Calculated properties

formula & space group & system & functional & remark & result \\
\hline
α-cristobalite SiO$_2$(101) surface with a single-silanol density of 4.9 nm⁻² & - & reaction O-SiMe3* + H2O → O-H* + SiMe3(OH) (inhibitor's displacement; following O-H* + SiMe3(NMe2) → O-SiMe3* + HNMe2; the grafted Si is bonded to one O of the surface), A = 1.63 nm² per surface cell & ωB97M-V//r²SCAN+rVV10 & not checked against measurements & E$_a$ from the adsorbed state 1.72 eV; ΔE‡ measured from the infinitely separated reactants 1.10 eV; reverse activation barrier measured from the adsorbed final state 1.43 eV \\
amorphous InGaZnO$_4$ & - & Zn atom (bonded to 4 O; 3.50 Å from the defect) at interstitial H (charge -1; as H on metal; nearest metals Ga at 1.7 Å, Zn at 1.7 Å, Ga at 3.0 Å, In at 3.3 Å and Ga at 3.4 Å) & LAK on r²SCAN geometries & such values missed their lab check; a learned potential made the glass; the structure isn't a minimum in HSE06; usually not the lowest form at this charge & C_Q (e²qQ/h) of ⁶⁷Zn 32.0 MHz \\
Cl-passivated Si(110) & - & reaction PH3(g) + Cl* → PH2* + HCl(g) (exchange with a surface group; the two bonds swap partners) at a surface Si atom, A = 1.25 nm² per surface cell & RPBE//r²SCAN+rVV10 & not checked against measurements; includes the strain of a crowded layer & E$_a$ from the adsorbed state 4.03 eV; ΔE‡ measured from the infinitely separated reactants 4.11 eV; reverse activation barrier measured from the adsorbed final state 3.42 eV; overall activation energy, largest rise from any state to a later one, with desorption included 4.11 eV \\
bare anatase TiO2(101) & - & ordered monolayer of the thiol C12H23F3S (R-SH → RS* + H*, R = 12,12,12-trifluorododecyl, H* on a surface anion), 3.88 molecules per nm², 3 per cell & r²SCAN+rVV10 on rev-vdW-DF2 geometries & not checked against measurements; protons moved, so the layer isn't quite the equation's product & average reaction energy per adsorbate (uncoated surface and gas as reference, negative = favourable) -1.80 eV \\
amorphous In-Ga-Zn oxide (In:Ga:Zn = 3:2:1) & - & O atom (bonded to 2 In, 1 Ga and 1 Zn; 2.73 Å from the defect) at an O vacancy holding one H (charge +1; as H on metal; the missing O was bonded to 2 In and 2 Ga; nearest metals In at 2.0 Å, Ga at 2.3 Å, In at 2.3 Å, Ga at 2.4 Å and In at 2.9 Å) & HSE06 on r²SCAN geometries & such values missed their lab check; a learned potential made the glass & nuclear quadrupole coupling constant C_Q of ¹⁷O -4.34 MHz \\
AlN(0001), with NH2 on three in four of the top Al atoms and NH3 on the rest & - & reaction N-H* + HfCp(NMe2)3 → N-Hf(NMe2)3* + CpH (HfCp(NMe2)3 = (cyclopentadienyl)tris(dimethylamido)hafnium), 1.00 nm² cell & r²SCAN+rVV10 & the polar slab has an unscreened field & d$_{TS}$(H–C) of the bond formed in the reaction 1.40 Å; d$_{TS}$(Hf–N) of the bond formed in the reaction 2.43 Å; N–H separation at the saddle point for the bond that breaks 1.37 Å; lower bound on ν$_{imag}$ of the transition state 1213 cm^-1 \\
the gas-phase reaction SiH2Br2 + NH3 → SiHBr2(NH2) + H2 & - & - & ωB97M-V//PBE0-D3(BJ) & - & heat of reaction at 298 K (ΔH, negative if exothermic) -56.8 kJ mol⁻¹; free energy change ΔG for the reaction at 298 K, 1 bar -52 kJ mol⁻¹; free energy change ΔG for the reaction at 500 K, 1 bar -50 kJ mol⁻¹; free energy change ΔG for the reaction at 700 K, 1 bar -49 kJ mol⁻¹ \\
gas-phase reaction Co(acac)(C4H6) → Co(C4H6) + acac & - & C4H6: butadiene, acac: acetylacetonato & PBE0-D3(BJ) & not checked against measurements; a ground state's spin is unsure & reaction enthalpy for bond cleavage at 298 K 414.7 kJ mol⁻¹; reaction entropy at 298 K and 1 bar 205 J/(mol K) \\
a parallel bilayer of WS2 on MoS2 midway between AbA BcB and AbA CaC stacking & - & sites lettered from the bottom, anions in capitals, strained to a common lattice, in an applied vertical field D/ε0, positive upward, atoms held fixed & r²SCAN+rVV10 & not checked against measurements & energy relative to AbA BcB stacking at 2 V/nm 13.19 meV per unit cell \\
the aqueous cleavage of the Si-Br bond of SiH3-Br by OH⁻ & - & 3 further explicit waters, etchant at 1 mol/L, direct path with no adduct & ωB97M-V/SMD//B3LYP-D4 & this method missed its lab check & electronic energy ΔE of the prereaction complex referenced to the free reactants -16.6 kJ mol⁻¹; electronic energy of the product complex relative to the isolated reactants -173.2 kJ mol⁻¹ \\
amorphous In-Ga-Zn oxide (In:Ga:Zn = 3:1:2) & - & O atom (neighbours Ga at 1.83 Å (which has 4 O), Zn at 1.98 Å (4 O), In at 2.16 Å (5 O), In at 2.57 Å (5 O); 3.87 Å from the defect) at an O vacancy (charge +2; the missing O was bonded to 3 In and 1 Zn; nearest metals Zn at 1.9 Å, In at 2.3 Å, In at 2.4 Å, In at 2.6 Å and In at 3.4 Å) & r²SCAN with a full core hole & such values missed their lab check; a learned potential made the glass; includes a lasting rearrangement of the glass & shift in the O K-edge absorption threshold with respect to the same atom without the defect -0.25 eV; O K-edge XAS centroid shift vs. the same atom in the defect-free structure 0.05 eV \\
the reaction CNH* → NH* + C* on Ru(10-15) & - & - & RPBE//rev-vdW-DF2 & - & activation barrier relative to the adsorbed reactant 1.10 eV \\
fluorinated monoclinic HfO2(-111), with 18.3 F per nm² & - & ligand transfer F* + GeCl4 → Cl* + GeFCl3, which hands Cl to a top Hf atom (originally bonded to 5 F and 3 O), 1.31 nm² cell & transition-state theory on r²SCAN+rVV10 & this method missed its lab check on barriers; the products lie above the transition state; the starting site has a lower form; the surface is metastable, as it has a lower form & log10 of the gas-surface reaction rate per open site in s⁻¹ at 1 Torr and 150 °C, gas phase as the initial state -7.3; log10 of the gas-surface reaction rate per open site in s⁻¹ at 1 Torr and 250 °C, gas phase as the initial state -5.8; log10 of the gas-surface reaction rate per open site in s⁻¹ at 1 Torr and 350 °C, gas phase as the initial state -4.8; log10 of the rate constant (s⁻¹) from the adsorbed state at 150 °C -1.3; log10 of the rate constant (s⁻¹) from the adsorbed state at 250 °C 1.1; log10 of the rate constant (s⁻¹) from the adsorbed state at 350 °C 2.7 \\
gas-phase dissociative ionization e⁻ + AlMe(OiPr) → Al(OiPr) + CH3⁺ + 2 e⁻ & - & - & ωB97M-V//ωB97X-D3(BJ) & not checked against measurements & reaction threshold energy from thermochemistry at 0 K 10.98 eV \\
SiH$_2$(GeH$_3$)-GeH$_3$ + 2 HF reaction (aqueous, Si-Ge cleavage, SiGe cluster model) & - & 3 extra explicit H2O, [preassociated etchant] = 1 M, direct route, no adduct & LC-ωPBE-D3(BJ)/SMD//B3LYP-D4 & this method missed its lab check; the change with temperature is unreliable; ωB97M-V's barriers for Ge and SiGe are far above those from measured etch rates & log10 k (Eyring, per bond, k in s⁻¹, 80 °C, 1 M preassociated etchant) -6.8 \\
W(110), with half a layer of O in threefold hollows (2×1) & - & band of the antisymmetric W-O stretch of O bonded to three W (the higher in wavenumber of 2 such; 8 modes per cell), in-plane cell area of 1.1 nm² & rev-vdW-DF2 & - & mean length of the bonds involved in the stretch 2.065 Å \\
gas-phase dissociative ionization e⁻ + triazole → C2H2N3 (SMILES C1=NC=N[N]1) + H⁺ + 2 e⁻ & - & parent molecule: 1,2,4-triazole & PBE0-D3(BJ)//ωB97X-D3(BJ) & - & reaction threshold energy from thermochemistry at 0 K 18.25 eV \\
amorphous gallium zinc oxide with an atomic Ga:Zn ratio of 1:2 & - & Zn atom (bonded to 4 O at 1.90 to 2.15 Å), pristine, quenched model 2 & r²SCAN with semicore states & such values missed their lab check; a learned potential made the glass & C_Q (e²qQ/h) of ⁶⁷Zn 28.1 MHz \\
reaction Co(acac)2(g) + 2 SiH4(g) → CoSi2(s) + 2 CH2CCHCCH(g) + 3 H2(g) + 4 H2O(g) & - & acac: acetylacetonate & ωB97M-V with measured sublimation enthalpies and rev-vdW-DF2's formation energy of the solid & this method missed its lab check & ΔH(298 K) of reaction 5.35 eV \\
bare Ir(111) surface & - & O atom (in C4MoO4; bonded to C; O-C 1.14 Å; one of 2 alike) of reacted Mo(CO)6 (split into C4MoO4 (on Ir) and 2 × CO (on Ir)), coverage = 0.98/nm2 & PBEsol ΔSCF on r²SCAN+rVV10 geometries & its lab check passed, but had no case like this; other products may be lower & BE(O 1s) relative to the Fermi edge with single-line experimental calibration 532.00 eV \\
metallic rhodium & Fm$\bar{3}$m & O$_{i}$ migration, H$_2$O and H$_2$ partial pressures of 1 bar each, dilute-solution approximation, compound formation neglected & RPBE + harmonic transition-state theory on rescaled r²SCAN geometries and vibrations & the same calculation in r2SCAN missed its lab check on diffusivities & log10 permeability in atoms/(m·s) at 100 °C -46.9; log10 permeability in atoms/(m·s) at 400 °C -16.9; log10 permeability in atoms/(m·s) at 800 °C -2.8 \\
alpha-germanium monotelluride & - & Sb dopant on a Ge site (Sb$_{Ge}$) & HSE06 & - & r$_{min}$(Sb–Te), charge state q = +1 2.87 Å; distance of the Sb atom from the lattice site, charge +1 0.01 Å \\
ZnMe2 adsorbed on bare α-Al2O3(0001) & - & coverage 0.73 per nm², reacted: split into ZnCH3 (on O) and CH3 (on Al), 1 Zn-C bond opened & r²SCAN+rVV10 & not checked against measurements; other products may be lower & energy of reactive adsorption from the gas phase, negative for exothermic adsorption -2.13 eV \\
B-Ta2O5 & C2/c & Er on Ta's site, in the growth that favours it most, with chemical potentials relative to the elements of -8.82 eV for Er and -8.07 eV for Ta & r²SCAN with HSE06 band edges & the guest's 4f shell is frozen; not checked against measurements & defect formation energy at the valence band maximum (q = 0) 4.75 eV; defect formation energy at the valence band maximum (q = -2) 6.77 eV; midgap formation energy 2.03 eV \\
pristine Cu(111) & - & reaction HfCp(NMe2)3 → Hf(C5H5)(NMe2)2* + NMe2* (HfCp(NMe2)3 = (cyclopentadienyl)tris(dimethylamido)hafnium) at a full inhibitor layer of trichloro(propyl)silane (bound by Si(nPr)Cl3 → SiC3H7Cl2* + Cl*; 2.0 per nm²), A = 1.48 nm² per cell & r²SCAN+rVV10 & an unconfirmed saddle; the inhibitors move aside, over an unknown barrier & transition-state Hf–N distance (reacting atoms) 3.05 Å; transition-state N–Cu distance (reacting atoms) 2.07 Å \\
V-substituted 2H-MoS$_2$ (P63/mmc, 12.5% of the Mo sublattice, 2.3×10²¹ dopants/cm³) & - & layered bulk, neutral dopants in a periodic supercell, undoped r2SCAN+rVV10 lattice parameters, without SOC & r²SCAN on r²SCAN+rVV10 geometries & the same calculation in HSE06 missed its lab check; the band is ill-defined at some k-points & optical effective mass of the valence-band holes 0.964 mₑ; intraband plasma frequency 1.82 eV \\
S-doped stepped Mo(321) (one dopant atom on the Mo site 2.3 Å below the surface) & - & - & BEEF-vdW on rescaled rev-vdW-DF2 geometries & the same calculation in rev-vdW-DF2 missed its lab check on pure metals & substitution energy ΔE$_{sub}$ (S reservoir: H$_2$S gas minus H$_2$, Mo reservoir: solid Mo) 1.16 eV; energy of segregation from the corresponding site 4.0 Å deep to this site (negative if favorable) -0.33 eV \\
Ge-centred dangling bond with Si₂Ge back-bonds near the SiO$_2$/Si$_{0.5}$Ge$_{0.5}$(001) interface with Si$_{0.5}$Ge$_{0.5}$ at its own relaxed lattice constant & - & 1.4 Å into the Si0.5Ge0.5 from interface 1, total charge 0, reaction: Ge• + H2 → Ge-H + H & r2SCAN & one path at one site in one model; the released atom ends up bonded, not free; the same calculation in HSE06 missed its lab check & ΔE‡ (forward) 1.32 eV; back-reaction barrier, E$_b$,rev 0.93 eV; ΔE$_{rxn}$ 0.39 eV \\
polar orthorhombic (Pca21) ZrO$_2$ with Mg on 3.12% of the cation sites and W on 3.12% of the cation sites & - & zero external stress, random alloy modelled by one Zr$_{30}$MgWO$_{64}$ SQS & r²SCAN+rVV10 & - & orientationally averaged static dielectric constant, clamped cell 25.8; ε$_a$ at fixed strain (static, long axis) 21.8; static relative permittivity ε$_r$ along the b axis at constant strain 27.4; ε$_{cc}$(0) at fixed strain, c being the polar axis 28.1 \\
zinc blende gallium(III) phosphide & - & vacancy–vacancy complex (V$_{P}$–V$_{Ga}$), charge +1, spin 1/2, about Cs symmetry, nucleus: P with 3 Ga at 2.31 to 2.34 Å, 3.6 Å from the atom with the most spin, mean of 2 alike & PBEsol on HSE06 geometries & - & atomic spin population (Voronoi partitioning) 0.066 electrons \\
amorphous SiOCN with 11 at.% H (Si$_{40}$O$_{40}$N$_{18}$C$_{10}$H$_{14}$ model) & - & one H2O molecule, in the limiting constriction of one cell, whose centre lies 3.09 Å from the nearest atom of the undistorted network, shortest contact 2.18 Å for H···O & transition-state theory on r²SCAN+rVV10 & not checked against measurements; the glass is a bond-switching model; may hold only below about 10^1 Pa; for the intact gas, which may also react with the glass; the top is approximate, as no saddle converged; uncertain by an order of magnitude or more; a real film may be far more permeable & log₁₀ gas permeability in mol·m/(m²·s·Pa), that cell, dilute limit, 25 °C -7.3 \\
the gas-phase protolysis Pt(MeCp)(CH3)3 + HCOOH → Pt(HCOO)(CH3)3 + MeCpH & - & MeCpH: 1-methylcyclopentadiene & transition-state theory with Eckart tunneling on ωB97M-V//ωB97X-D3(BJ) & this method missed its lab check on rates & log10 P$_{rxn}$ (per collision, T = 100 °C, high-pressure limit) -16.5; log10 P$_{rxn}$ (per collision, T = 200 °C, high-pressure limit) -14.4; log10 P$_{rxn}$ (per collision, T = 300 °C, high-pressure limit) -13.0; log10 P$_{rxn}$ (per collision, T = 400 °C, high-pressure limit) -12.0 \\